Calculated properties

## Ti4NbTe4 (space group I4/m, No. 87), spin-orbit: if heavy
Eliashberg theory (on r2SCAN's linear response, with PBEsol's spin-orbit correction) results
clean-limit coherence length (r2SCAN, with any SOC correction): 515 nm
λ⟨ω²⟩ (r2SCAN, with any SOC correction): 162 meV²

## Sr2Ti2O5 (space group P4/mmm, No. 123)
r²SCAN results
remark: the magnetic order is undecided
maximum local magnetic moment: 0.20 Bohr magnetons
net magnetization: 0.04 T
modulus of the electron spin polarization P(E_F): 55 %
min(E_non-FM) − E_FM: 2 meV per magnetic atom

## AlMoO4 (space group C2/m)
HSE results
calculated E_g (direct): 2.24 eV

## SrCu10O6 (space group Aea2, No. 41)
r2SCAN+U results
enthalpy of formation: -0.85 eV atom⁻¹

## Li4Si2H (space group C2/m, No. 12)
r²SCAN results
phonon-limited resistivity at 300 K along the most conductive direction (r2SCAN): 11.10 μΩ-cm
resistivity anisotropy ρ_max/ρ_min (r2SCAN): 5.93
phonon-limited resistivity at 77 K from the Ziman formula (r2SCAN): 1.30 μΩ-cm
r2SCAN phonon-limited TCR at 300 K: 0.457 % per K
electron transport lifetime τ_tr at 300 K (Drude model, r2SCAN): 24.8 fs
r2SCAN plasma frequency: 3.32 eV

## CaMg2WN4 (space group Pmn21, No. 31)
r²SCAN results
calculated band gap: 3.77 eV

## TaNi2TeSe (space group Pnma, No. 62)
r²SCAN results
phonon-limited resistivity at 300 K along the most conductive direction (r2SCAN): 44.16 μΩ-cm

## SiO2(1 0 0) surface (space group C2/m, No. 12)
r²SCAN results
surface energy per unit area: 0.10 J/m^2
expt.: SiO2 (phase not stated): mean surface energy 0.2577 J/m² (powder, filler surface in air, sum of dispersion and polar components, gravimetric wetting measurement)

## Nd3WCr2B12 (space group Cmmm), (133) surface
r²SCAN results
electron work function: 3.74 eV

## LiNbRhIn (space group F-43m, No. 216)
r²SCAN results
density: 8.38 g cm⁻³
energy relative to competing phases: -22 meV per atom

## calcite-type GaBO3 (space group R-3c, No. 167), temperature: 300
HSE results
c-axis lattice thermal conductivity at 300 K from the Boltzmann transport equation with HSE06: 15.81 W/(m·K)

## ordered Ga2Ge0.5Si0.5Te (space group I-42m, No. 121)
HSE results
calculated band gap: 0.87 eV

## Ni2CrVO6 (space group R3, No. 146)
r2SCAN+U results
enthalpy of formation: -1.90 eV atom⁻¹

## NaZnAs (space group P4/nmm, No. 129), donors: 5, acceptors: 5, bias: 0.3
HSE06 with spin-orbit coupling results
calculated difference between the lowest direct and fundamental band gaps (E_dir − E_g): 0.00 eV
electron density-of-states effective mass on the n side: 0.19 mₑ

## ordered Ga0.2Al0.8N (space group R3m, No. 160)
r²SCAN results
volume: 10.6 Å^3/atom

## Ta2MoN3(10-10) surface (space group P-62m, No. 189)
r²SCAN results
surface energy per unit area: 2.60 J/m^2